Simulation summary

Compound & Case & Method & Effective coordination number of In & Average bond length of In [Å] & Effective coordination number of Zr & Average bond length of Zr [Å] & Effective coordination number of O & Average bond length of O [Å] \\
\hline
polar orthorhombic (Pca21) ZrO$_{2}$ with In on 6.25% of the cation sites and compensating vacancies on 1.56% of the O sites & (111) film, ε$_{xx}$ = ε$_{yy}$ = -2%, single SQS cell (Zr$_{30}$In$_{2}$O$_{63}$) & r2SCAN+rVV10 & 6.3 & 2.175 & 6.7 & 2.131 & 3.4 & 2.132 \\